Computed values

Calculations on Al(CH3)2Cp adsorbed on Al/Ru-terminated RuAl(110) with RPBE//rev-vdW-DF2 (remark: the same calculation in rev-vdW-DF2 missed its lab check on binding energies; an adsorbate's ring lies on the surface, and has nearly left its metal; some starts fell apart, so it may be short-lived) yield a free energy of adsorption with harmonic vibrational contributions at 200 °C and 10 Pa of 0.54 eV, a free energy of adsorption with harmonic vibrational contributions at 300 °C and 10 Pa of 0.88 eV and a free energy of adsorption with harmonic vibrational contributions at 400 °C and 10 Pa of 1.21 eV.
Calculations on Al(CH3)F2 adspecies on the Al termination of Ni2Al3(10-11) with r2SCAN+rVV10//rev-vdW-DF2 (remark: the same calculation in rev-vdW-DF2 missed its lab check on binding energies) yield a free energy of adsorption with harmonic vibrational contributions at 200 °C and 10 Pa of -1.25 eV, a free energy of adsorption with harmonic vibrational contributions at 300 °C and 10 Pa of -0.98 eV and a free energy of adsorption with harmonic vibrational contributions at 400 °C and 10 Pa of -0.71 eV.
With rev-vdW-DF2, we obtain for the BH2Cl/Rh(100) adsorption system (remark: this method missed its lab check on binding energies; some starts fell apart, so it may be short-lived) a free energy of adsorption with harmonic vibrational contributions at 200 °C and 10 Pa of -0.97 eV, a free energy of adsorption with harmonic vibrational contributions at 300 °C and 10 Pa of -0.72 eV and a free energy of adsorption with harmonic vibrational contributions at 400 °C and 10 Pa of -0.47 eV.
Calculations on Al(CH3CH(CH2)CH3)2(CH3) adsorbed on Al-terminated D023-ZrAl3(110) with rev-vdW-DF2 (remark: this method missed its lab check on binding energies; some starts fell apart, so it may be short-lived) yield a free energy of adsorption with harmonic vibrational contributions at 200 °C and 10 Pa of 0.11 eV, a free energy of adsorption with harmonic vibrational contributions at 300 °C and 10 Pa of 0.43 eV and a free energy of adsorption with harmonic vibrational contributions at 400 °C and 10 Pa of 0.75 eV.
Calculations on SiClI3 adsorbed on tetragonal MoSi2(110) with mixed Mo/Si termination with RPBE//rev-vdW-DF2 (remark: the same calculation in rev-vdW-DF2 missed its lab check on binding energies) yield a free energy of adsorption with harmonic vibrational contributions at 200 °C and 10 Pa of -0.07 eV, a free energy of adsorption with harmonic vibrational contributions at 300 °C and 10 Pa of 0.20 eV and a free energy of adsorption with harmonic vibrational contributions at 400 °C and 10 Pa of 0.47 eV.
Calculations on CH2CCHNH2 on θ-CuAl2(101), Al/Cu termination with RPBE//rev-vdW-DF2 (remark: the same calculation in rev-vdW-DF2 missed its lab check on binding energies) yield a free energy of adsorption with harmonic vibrational contributions at 200 °C and 10 Pa of 0.35 eV, a free energy of adsorption with harmonic vibrational contributions at 300 °C and 10 Pa of 0.65 eV and a free energy of adsorption with harmonic vibrational contributions at 400 °C and 10 Pa of 0.95 eV.
Calculations on Ir(acac)(CO)2(ads) on Ir(100) (acac: acetylacetonate) with r2SCAN+rVV10//rev-vdW-DF2 (remark: the same calculation in rev-vdW-DF2 missed its lab check on binding energies) yield a free energy of adsorption with harmonic vibrational contributions at 200 °C and 10 Pa of -2.64 eV, a free energy of adsorption with harmonic vibrational contributions at 300 °C and 10 Pa of -2.33 eV and a free energy of adsorption with harmonic vibrational contributions at 400 °C and 10 Pa of -2.02 eV.
Calculations on Ti(C6H6)2 adsorbed on Si/Ti-terminated C54-TiSi2(131) (axes a < b < c) with rev-vdW-DF2 (remark: this method missed its lab check on binding energies) yield a free energy of adsorption with harmonic vibrational contributions at 200 °C and 10 Pa of -0.13 eV, a free energy of adsorption with harmonic vibrational contributions at 300 °C and 10 Pa of 0.13 eV and a free energy of adsorption with harmonic vibrational contributions at 400 °C and 10 Pa of 0.38 eV.